DFT results

TaPt$_{2}$Ag (space group No. 139), lattice fixed to that of HfPt$_{2}$Ag
functional: GGA-PBEsol
basal-plane ρλ: 22.89 10⁻¹⁶ Ω m²
ρλ product along [001]: 18.34 10⁻¹⁶ Ω m²

LaIrSb (space group I41md)
functional: GGA-PBEsol
basal-plane ρλ: 23.43 10⁻¹⁶ Ω m²
ρλ product along [001]: 41.48 10⁻¹⁶ Ω m²
Hill-averaged Poisson ratio: 0.365
aggregate compressional wave velocity V$_{P}$: 3.885 km/s
speed of sound (shear waves, polycrystal): 1.790 km/s
Debye temperature (elastic): 206.8 K